Simulation summary

HgB2C8N8 (space group P-3m1, No. 164), pressurized to 1.5 GPa; HLE16 (remark: doubtful); hole mass (harmonic mean over directions) 3.057 m_e
Lu3PBi2 (space group P-3m1, No. 164), in the Y3PBi2 lattice; HSE06; density of states within about 0.2 eV of the Fermi level 0.135 states/eV per atom
Cd4Mg6TeS3Se6 (space group Pm); r2SCAN; mean electron mass 0.19 electron masses
Rb2AgBr7 (space group I4/mmm, No. 139); MS1; mean electron mass 0.36 electron masses
PbCd2ZnSe4 (space group Pm, No. 6), ordering with Pm symmetry, 46% of pairs unlike; r2SCAN; energy relative to the Pm order with 62% unlike pairs -16.58 meV/atom
Cd2BiSbO6 (space group R-3, No. 148); r2SCAN; density 7.567 g/cm³; mean distance to the nearest neighbour 2.082 Å; lattice constant a 5.626 Å; lattice constant c 15.65 Å; mean distance from the Cd site to its 3 nearest neighbours 2.210 Å
hexagonal SrNiO3 (space group P63/mmc); M11; calculated band gap 8.18 eV
NbMoCu3Al3 (space group Pmm2, No. 25); MACE-MPA-0 (machine-learned potential); shear modulus (Hill average) 40.57 GPa; Young's modulus (Hill average) 110.7 GPa; Poisson's ratio (Hill average) 0.365; longitudinal speed of sound in a polycrystal 5.412 km/s; transverse speed of sound in a polycrystal 2.498 km/s; elastic Debye temperature 342.0 K
Pd2In3 (space group P-3m1), +1.2% biaxial strain in the (0001) plane; r2SCAN; lattice constant a 4.615 Å; lattice constant c 5.525 Å; density 9.081 g/cm³; mean distance to the nearest neighbour 2.754 Å; shortest distance from Pd to its first shell of neighbours 2.746 Å; longest distance from Pd to its first shell of neighbours 3.125 Å [experimental value: unstrained Pd2In3 (D5_13, P-3m1): a = 4.535, c = 5.512 Å]
C18H8N4O2 (space group C2/m), at 4 GPa; r2SCAN+D3(BJ); hole mass (harmonic mean over directions) 1.614 m_e
WAsBi (space group I4/mmm, No. 139); r2SCAN (remark: doubtful: it includes the strain energy of another functional's geometry); energy of formation 0.18 eV per atom
Ag2HgSnS3Se (space group P1, No. 1); PBEsol; energy relative to the Cm order -3.223 meV/atom